Computed values

PET-OMat-S (machine-learned potential) predicts that MgScPt [Cmcm] (-3% biaxial strain in the (001) plane) has a lowest zone-center optical phonon frequency (negative if imaginary) of 65.37 cm^-1.
PBEsol gives AlB4P3As2 [R3m] (at 1.5 GPa) a lowest zone-center optical phonon frequency (negative if imaginary) of 81.64 cm^-1.